DFT results

Calculations on Ge2Sb2Se5 [P-3m1, trigonal] with r2SCAN+rVV10 yield a mean Bader basin volume (Ge) of 18.0 Å³, a mean Bader basin volume (Sb) of 22.3 Å³ and a mean Bader basin volume (Se) of 28.6 Å³.
Calculations on Bi3Cs6Ga [P21/m, monoclinic] with r2SCAN+rVV10 yield a mean Bader basin volume (Cs) of 41.4 Å³, a mean Bader basin volume (Ga) of 27.1 Å³ and a mean Bader basin volume (Bi) of 59.8 Å³.
With DFT-r2SCAN, we obtain for Sc2CSb [P63/mmc] a mean Bader basin volume (Sc) of 10.7 Å³, a mean Bader basin volume (C) of 18.5 Å³ and a mean Bader basin volume (Sb) of 32.1 Å³.
With DFT-r2SCAN, we obtain for Pd5Se4 [P21/c, monoclinic] a mean Bader basin volume (Pd) of 17.1 Å³ and a mean Bader basin volume (Se) of 20.9 Å³.
With DFT-r2SCAN, we obtain for AlNV2 [P63/mmc, hexagonal] a mean Bader basin volume (V) of 10.7 Å³, a mean Bader basin volume (Al) of 15.7 Å³ and a mean Bader basin volume (N) of 9.5 Å³.
With r2SCAN+rVV10, we obtain for LaPo2Rb [R-3m, rhombohedral] a mean Bader basin volume (Rb) of 30.7 Å³, a mean Bader basin volume (La) of 25.0 Å³ and a mean Bader basin volume (Po) of 57.9 Å³.
Calculations on C3Sc2Y2 [C2/m, monoclinic] with DFT-r2SCAN yield a mean Bader basin volume (Y) of 16.1 Å³, a mean Bader basin volume (Sc) of 11.7 Å³ and a mean Bader basin volume (C) of 22.7 Å³.
With r2SCAN+rVV10, we obtain for Cl3Cs3F2Rb2 [I4/mmm, tetragonal] a mean Bader basin volume (Cs) of 40.8 Å³, a mean Bader basin volume (Rb) of 27.3 Å³, a mean Bader basin volume (Cl) of 43.0 Å³ and a mean Bader basin volume (F) of 17.3 Å³.
Calculations on Cu4Ge2Si2Y3 [Immm, orthorhombic] with DFT-r2SCAN yield a mean Bader basin volume (Y) of 14.9 Å³, a mean Bader basin volume (Cu) of 14.9 Å³, a mean Bader basin volume (Ge) of 20.4 Å³ and a mean Bader basin volume (Si) of 21.9 Å³.
With r2SCAN+U, we obtain for Cr2Mn3O12Si3 garnet a mean Bader basin volume (Mn) of 10.0 Å³, a mean Bader basin volume (Cr) of 7.4 Å³, a mean Bader basin volume (Si) of 2.8 Å³ and a mean Bader basin volume (O) of 12.6 Å³.
With DFT-r2SCAN, we obtain for InMg2S8Ti3 [R-3m, rhombohedral] a mean Bader basin volume (Mg) of 6.5 Å³, a mean Bader basin volume (In) of 15.1 Å³, a mean Bader basin volume (Ti) of 9.9 Å³ and a mean Bader basin volume (S) of 28.9 Å³.
With DFT-r2SCAN, we obtain for AgMg2Y2 [I4/mmm, tetragonal] a mean Bader basin volume (Y) of 20.3 Å³, a mean Bader basin volume (Mg) of 27.2 Å³ and a mean Bader basin volume (Ag) of 31.9 Å³.
With DFT-r2SCAN, we obtain for AcO6TaTi [C2, monoclinic] a mean Bader basin volume (Ac) of 21.7 Å³, a mean Bader basin volume (Ti) of 6.9 Å³, a mean Bader basin volume (Ta) of 9.1 Å³ and a mean Bader basin volume (O) of 14.5 Å³.
Calculations on C20H18OS [P21, monoclinic] with r2SCAN+rVV10 yield a mean Bader basin volume (C) of 9.7 Å³, a mean Bader basin volume (H) of 6.7 Å³, a mean Bader basin volume (O) of 19.1 Å³ and a mean Bader basin volume (S) of 24.8 Å³.
With DFT-r2SCAN, we obtain for Ba7CuAu4 [Cm] a mean Bader basin volume (Ba) of 35.5 Å³, a mean Bader basin volume (Cu) of 42.6 Å³ and a mean Bader basin volume (Au) of 48.5 Å³.
Calculations on Mo4RhZr9 [P63/mmc, hexagonal] with DFT-r2SCAN yield a mean Bader basin volume (Zr) of 18.7 Å³, a mean Bader basin volume (Mo) of 23.0 Å³ and a mean Bader basin volume (Rh) of 26.7 Å³.